Calculated properties

We ran DD-r2SCAN + one-dimensional multiphonon theory with HSE06 coupling on a nearest-neighbor Al_Zr–H_i pair in ordered Hf0.5Zr0.5O2 [Pc] (M_tot = 0 μ_B at q = 0, M_tot = 1 μ_B at q = -1) (remark: one charge is never the lowest (negative U); from an extrapolated curve; such values missed their lab check badly, and real capture can be far faster) and found that its σn(T = 300 K) for direct multiphonon capture of an electron at a defect of charge 0 is 5.8e-15 cm².
We ran HISS + one-dimensional multiphonon theory with HSE06 coupling on the point defect V_La in rhombohedral perovskite LaAlO3 (M_tot = 2 μ_B at q = -1, M_tot = 1 μ_B at q = -2) (remark: from an extrapolated curve; near or past the s-wave limit, so it only shows fast capture; such values missed their lab check badly, and real capture can be far faster) and found that its hole capture cross section by direct multiphonon emission at 300 K for the defect in charge state -2 is 1.3e-13 cm².
We ran rev-vdW-DF2//r2SCAN+rVV10 on trisilylamine adsorbed on Si(100)-(2×1), with one F on each dimer atom (molecular adsorption, coverage 0.85 nm⁻²) (remark: not checked against measurements; at best metastable, as a reacted form is lower in r2SCAN+rVV10) and found that its ΔE_ads (negative means binding) is -0.43 eV.
We ran G0W0@ωB97X-D3(BJ)//ωB97X-D3(BJ) on gaseous LuH (name: lutetium monohydride) (remark: not checked against measurements) and found that its ionisation energy of occupied level 1, counted from the highest, degenerate levels grouped is 6.6 eV, its ionisation energy of occupied level 2, counted from the highest, degenerate levels grouped is 10.2 eV, its ionisation energy of occupied level 3, counted from the highest, degenerate levels grouped is 17.1 eV, its ionisation energy of occupied level 4, counted from the highest, degenerate levels grouped is 17.4 eV and its ionisation energy of occupied level 5, counted from the highest, degenerate levels grouped is 37.1 eV.
We ran PBE0-D3(BJ)/SMD//B3LYP-D4 on the reaction of H3O⁺(aq) with the SiO2 model cluster Si(OH)F2-OSiH3 that hydrolyzes the Si–O bond (2 additional explicit H₂O, etchant at 1 mol L⁻¹, associative reaction path) (remark: this method missed its lab check; probably too high, as the hydronium must stay beside the bond) and found that its G(reactant complex) − G(separated reactants) at 25 °C is 22.7 kJ mol⁻¹, its free energy of the Si–O bond-forming transition state TS1 relative to the isolated reactants at 25 °C is 59.3 kJ mol⁻¹, its ΔG(INT1, adduct) at 25 °C relative to separated reactants is 52.7 kJ mol⁻¹, its ΔG‡(TS2, H transfer) measured from the separated reactants at 25 °C is 75.9 kJ mol⁻¹, its G(INT2, adduct) − G(separated reactants) at 25 °C is 71.0 kJ mol⁻¹ and its ΔG(separated reactants → H-transfer TS3) at 25 °C is 74.2 kJ mol⁻¹.
We ran RPBE-D3(0) on r2SCAN+rVV10 geometries on one helium atom on suspended monolayer 1H-MoSe2 with a single top-side selenium vacancy (remark: r2SCAN+rVV10 missed its lab check on the few such cases measured) and found that its adsorption energy in the physisorption well on the upper side, negative if bound is -0.031 eV.
We ran r2SCAN on HSE06 geometries on a nearest-neighbor Si_La–V_O pair in hexagonal La2O3 (charge 0, spin 1/2, on the O site with 4 La at a mean 2.39 Å, about Cs symmetry, nucleus: O with 4 La at 2.36 to 2.41 Å, 4.66 Å from the atom with the most spin) (remark: this charge is never the stable one; the sign means little, as η is near 1) and found that its ¹⁷O NQCC is -0.54 MHz.
When the etch step (*N)TiF3 + HCl(g) → *NH + TiClF3(g) (HCl breaking the last Ti-N back bond; once the site has reacted with 2 HF; Ti in place of the reacting Si atom; the site also has a dative bond to *NH; the site also has a dative bond to *NH2) on β-Si3N4(0001) with 6.0 NH2 and 6.0 NH per nm² (1.50 nm² cell) is calculated with transition-state theory on rev-vdW-DF2//r2SCAN+rVV10 (remark: r2SCAN+rVV10 missed its lab check on barriers; a higher saddle may lie on the way; a lower path may exist; the reference surface relaxed to a lower form), the log10(r/s⁻¹) for barrier crossing per vacant site from the gas at 1 Torr and 250 °C is -25.2 and the log10(r/s⁻¹) for barrier crossing per vacant site from the gas at 1 Torr and 600 °C is -13.9.
We ran r2SCAN on r2SCAN+rVV10 geometries on an S atom (in F3S; bonded to 3 F, and to N of the surface) of reacted SF6 (split into F3S (on N), F (on N) and 2 × F (on Ga)) on bare (10-10) face of GaN (adsorbed at a surface density of 1.01 × 10¹⁴ per cm²) (remark: other products may be lower) and found that its Bader charge on S in the ground state is 2.27 e.
We ran GGA-PBEsol on the band of the symmetric C-H stretch of CH3 bonded to O (2 modes per cell) at the reacting site after the step O-Hf(OMe)3* + H2O → O-Hf(OH)(OMe)2* + MeOH (earlier: Hf(OMe)4 monomer binds at O-H and loses OMe as MeOH) on hydroxylated α-cristobalite SiO2(101) (single silanols, 4.9 OH/nm²) (cell area 1.6 nm²) (remark: not checked against measurements; the product may have lower forms) and found that its integrated IR absorption intensity per cell, polarised along the surface normal is 65 km/mol.
We ran r2SCAN molecular dynamics on one impact of a neutral 50 eV Xe atom on pristine monoclinic HfO2(-111) (normal incidence, aimed 0.1 Å from the highest Hf atom, on a line passing 1.69 Å from O at the top and 0.10 Å from Hf 0.9 Å below the top, slab at 0 K, depth measured below the host's highest atom, negative above it) (remark: one trajectory, not a mean) and found that its E_kin of the projectile at 45.4 fs is 0.62 eV, its E_kin of the projectile at 81.2 fs is 3.06 eV, its E_kin of the projectile at 110.9 fs is 3.30 eV, its E_kin of the projectile at 139.2 fs is 3.37 eV and its E_kin of the projectile at 167.8 fs is 3.36 eV.
When Si diffusion along the Σ11 (113)[1-10] symmetric tilt grain boundary in bcc Mo is calculated with RPBE (remark: the same calculation in r2SCAN missed its lab check), the activation energy for migration of the Si–vacancy pair on Mo sites along [1-10] is 1.47 eV, the activation energy for migration of the Si–vacancy pair on Mo sites along [33-2] is 2.25 eV, the Em^[1-10] (Si interstitial/interstitialcy) is 0.97 eV and the Em^[33-2] (Si interstitial/interstitialcy) is 2.39 eV.
We ran r2SCAN on HSE06 geometries on a nearest-neighbor Si_C–Ti_Si pair in 4H-SiC (4H polytype, charge -1, spin 1/2, on the quasi-cubic site of C and the quasi-cubic site of Si, about Cs symmetry, nucleus: Ti with 4 C at 1.98 to 2.36 Å and 3 Si at 2.35 to 2.64 Å, part of the defect and with the most spin) (remark: a mean over unlike nuclei or directions) and found that its spin density integrated over the atom's Voronoi cell is 0.562 electrons.
We ran binary-encounter-Bethe (BEB) theory on G0W0 levels//ωB97X-D3(BJ) on gaseous SnH3(SH) (name: trihydrido(sulfanyl)tin) (remark: not checked against measurements) and found that its electron energy at the ionization cross section maximum is 57 eV.
We ran G0W0@ωB97X-D3(BJ)//ωB97X-D3(BJ) on gaseous Co(CO)(NO)(PH3) (name: carbonyl(nitrosyl)(phosphine)cobalt) (remark: not checked against measurements; spin-contaminated) and found that its ionisation energy of occupied level 7, counted from the highest, degenerate levels grouped is 8.7 eV, its ionisation energy of occupied level 8, counted from the highest, degenerate levels grouped is 8.8 eV, its ionisation energy of occupied level 9, counted from the highest, degenerate levels grouped is 9.1 eV, its ionisation energy of occupied level 10, counted from the highest, degenerate levels grouped is 9.7 eV, its ionisation energy of occupied level 11, counted from the highest, degenerate levels grouped is 12.2 eV and its ionisation energy of occupied level 12, counted from the highest, degenerate levels grouped is 12.4 eV.
When the recoil ejection of Cl from the surface of p(2×2)-reconstructed Ge(100) slab (initially adsorbate-free, tilted dimers) with Cl added at a surface density of 3.1 nm⁻² (Cl recoil perpendicular to and away from the surface, outermost site, 1 Cl–Ge surface bond, cell area 1.28 nm², 0 K) is calculated with r²SCAN (remark: Bader's method divides the host's own bonds unreliably), the average QTAIM charge of the Ge atoms directly bonded to it before the impulse is 0.47 e.